DFT results

crystal; space group; case; method; remark; result
ScRu2; P63/mmc; -; PBEsol; not checked against measurements; "squared Drude plasma frequency (ħω_p)² along a 13.3 eV²; cc component of the squared intraband plasma frequency, (ħω_p,cc)² 24.3 eV²"
4H-Ag; -; -; PBEsol; not checked against measurements; "squared Drude plasma frequency (ħω_p)² along a 80.1 eV²; cc component of the squared intraband plasma frequency, (ħω_p,cc)² 81.5 eV²"
L12 ScGa3; -; -; PBEsol; not checked against measurements; squared free-carrier (Drude) plasma energy 49.2 eV²
C14 Cu2Cd; -; -; r2SCAN; not checked against measurements; "squared Drude plasma frequency (ħω_p)² along a 52.7 eV²; cc component of the squared intraband plasma frequency, (ħω_p,cc)² 41.7 eV²"
Heusler MgNi2Sn; -; -; r²SCAN + spin-orbit coupling; not checked against measurements; squared free-carrier (Drude) plasma energy 42.1 eV²
Mg-Ag-In compound MgAg2In; Fm-3m, #225; -; r2SCAN; "not checked against measurements; the lattice has imaginary phonons at 295 K in one or more functionals"; squared free-carrier (Drude) plasma energy 59.5 eV²
C49 ZrSi2; -; -; RPBE; not checked against measurements; "squared Drude plasma frequency (ħω_p)² along a 15.0 eV²; b-axis Drude plasma energy squared 6.38 eV²; cc component of the squared intraband plasma frequency, (ħω_p,cc)² 17.4 eV²"
Li-Pd-Sn compound LiPd2Sn; Fm-3m, #225; -; r²SCAN + spin-orbit coupling; "not checked against measurements; the lattice has imaginary phonons at 295 K in one or more functionals"; squared free-carrier (Drude) plasma energy 57.4 eV²
YPd; Cmcm; -; RPBE; not checked against measurements; "squared Drude plasma frequency (ħω_p)² along a 19.6 eV²; b-axis Drude plasma energy squared 12.4 eV²; cc component of the squared intraband plasma frequency, (ħω_p,cc)² 29.7 eV²"
ZrAu3; Pmmn; with the a axis shorter than b; RPBE; not checked against measurements; "squared Drude plasma frequency (ħω_p)² along a 14.6 eV²; b-axis Drude plasma energy squared 26.4 eV²; cc component of the squared intraband plasma frequency, (ħω_p,cc)² 11.7 eV²"
Mo; -; -; r²SCAN + spin-orbit coupling; not checked against measurements; squared free-carrier (Drude) plasma energy 73.5 eV²
C15 ZrMo2; -; -; r2SCAN; not checked against measurements; squared free-carrier (Drude) plasma energy 26.0 eV²
calcium nickel silicide (CaNi2Si2); I4/mmm, #139; -; r2SCAN; not checked against measurements; "squared Drude plasma frequency (ħω_p)² along a 30.5 eV²; cc component of the squared intraband plasma frequency, (ħω_p,cc)² 29.8 eV²"
Au2Be; I4/mmm; -; r²SCAN + spin-orbit coupling; not checked against measurements; "squared Drude plasma frequency (ħω_p)² along a 67.8 eV²; cc component of the squared intraband plasma frequency, (ħω_p,cc)² 68.8 eV²"
yttrium nickel silicide (YNi4Si); Cmmm, #65; with the a axis shorter than b; r²SCAN + spin-orbit coupling; not checked against measurements; "squared Drude plasma frequency (ħω_p)² along a 14.6 eV²; b-axis Drude plasma energy squared 25.2 eV²; cc component of the squared intraband plasma frequency, (ħω_p,cc)² 18.5 eV²"
lanthanum palladium silicide (LaPd2Si2); I4/mmm, #139; -; r2SCAN; not checked against measurements; "squared Drude plasma frequency (ħω_p)² along a 20.7 eV²; cc component of the squared intraband plasma frequency, (ħω_p,cc)² 40.4 eV²"
WRh3; P63/mmc; -; r2SCAN; not checked against measurements; "squared Drude plasma frequency (ħω_p)² along a 18.9 eV²; cc component of the squared intraband plasma frequency, (ħω_p,cc)² 23.6 eV²"
ε1-Cu3Ge; Pmmn, #59; with the a axis shorter than b; PBEsol; not checked against measurements; "squared Drude plasma frequency (ħω_p)² along a 58.1 eV²; b-axis Drude plasma energy squared 47.8 eV²; cc component of the squared intraband plasma frequency, (ħω_p,cc)² 38.6 eV²"
Ni3Sn; Pmmn; with the a axis shorter than b; r²SCAN + spin-orbit coupling; not checked against measurements; "squared Drude plasma frequency (ħω_p)² along a 23.0 eV²; b-axis Drude plasma energy squared 16.3 eV²; cc component of the squared intraband plasma frequency, (ħω_p,cc)² 21.0 eV²"
rock-salt HfN; Fm-3m; -; r²SCAN + spin-orbit coupling; not checked against measurements; squared free-carrier (Drude) plasma energy 84.5 eV²
L10 TiGa; P4/mmm; -; PBEsol; not checked against measurements; "squared Drude plasma frequency (ħω_p)² along a 27.5 eV²; cc component of the squared intraband plasma frequency, (ħω_p,cc)² 19.0 eV²"
ruthenium silicide (Ru2Si); Pnma, #62; -; r2SCAN; not checked against measurements; "squared Drude plasma frequency (ħω_p)² along a 8.58 eV²; b-axis Drude plasma energy squared 19.8 eV²; cc component of the squared intraband plasma frequency, (ħω_p,cc)² 11.3 eV²"
niobium sulfide (NbS); P-6m2, #187; -; RPBE; not checked against measurements; "squared Drude plasma frequency (ħω_p)² along a 28.7 eV²; cc component of the squared intraband plasma frequency, (ħω_p,cc)² 48.5 eV²"
Cu3Ti-type Cu3Sn; -; with the a axis shorter than b; r2SCAN; not checked against measurements; "squared Drude plasma frequency (ħω_p)² along a 59.5 eV²; b-axis Drude plasma energy squared 56.5 eV²; cc component of the squared intraband plasma frequency, (ħω_p,cc)² 53.4 eV²"
ε-NiIn; -; -; PBEsol; not checked against measurements; "squared Drude plasma frequency (ħω_p)² along a 9.04 eV²; cc component of the squared intraband plasma frequency, (ħω_p,cc)² 60.0 eV²"
L12 ZrRh3; Pm-3m; -; RPBE; not checked against measurements; squared free-carrier (Drude) plasma energy 33.8 eV²
W2CoB2; Immm; -; r²SCAN + spin-orbit coupling; not checked against measurements; "squared Drude plasma frequency (ħω_p)² along a 16.8 eV²; b-axis Drude plasma energy squared 23.0 eV²; cc component of the squared intraband plasma frequency, (ħω_p,cc)² 13.0 eV²"
rhenium nitride (Re3N); P-6m2, #187; -; PBEsol; not checked against measurements; "squared Drude plasma frequency (ħω_p)² along a 32.1 eV²; cc component of the squared intraband plasma frequency, (ħω_p,cc)² 52.2 eV²"
Cu2HfIn; Fm-3m; -; r²SCAN + spin-orbit coupling; not checked against measurements; squared free-carrier (Drude) plasma energy 31.0 eV²
Pd-Be compound Pd2Be; I4/mmm, #139; -; r²SCAN + spin-orbit coupling; not checked against measurements; "squared Drude plasma frequency (ħω_p)² along a 53.7 eV²; cc component of the squared intraband plasma frequency, (ħω_p,cc)² 42.8 eV²"
Heusler LiAg2In; -; -; RPBE; not checked against measurements; squared free-carrier (Drude) plasma energy 59.8 eV²
rhenium carbide (Re2C); P63/mmc, #194; -; r2SCAN; not checked against measurements; "squared Drude plasma frequency (ħω_p)² along a 26.0 eV²; cc component of the squared intraband plasma frequency, (ħω_p,cc)² 63.2 eV²"